Task: estimate the r²SCAN result for the (011) orthorhombic AgMgF5 surface (Imma).
Answer: γ_surf 0.55 J/m^2